crystal	space group	system	theory	remark	result
In-Ga-Zn oxide (amorphous, 2:1:3 metal atomic ratio)	-	Zn atom (bonded to 5 O at 1.95 to 2.14 Å), melt-quench model no. 6, without defects	r²SCAN	such values missed their lab check; a learned potential made the glass	nuclear quadrupole coupling constant C_Q of ⁶⁷Zn 9.8 MHz; EFG tensor asymmetry 0.65
h-boron nitride	P63/mmc	B on the N site, total spin moment of 0 μB in the 0 charge state and 1 μB in the -1 charge state	HSE	such values missed their lab check	relaxation energy in charge state 0, from the equilibrium geometry of charge state -1 0.40 eV; Huang–Rhys factor S for relaxation in charge state 0 from the geometry of charge state -1 6.7; effective mode energy in charge state 0, one-dimensional 0/-1 configuration coordinate 47 meV; relaxation energy in charge state -1, from the equilibrium geometry of charge state 0 0.37 eV; Huang–Rhys factor S for relaxation in charge state -1 from the geometry of charge state 0 6.4; effective mode energy in charge state -1, one-dimensional 0/-1 configuration coordinate 43 meV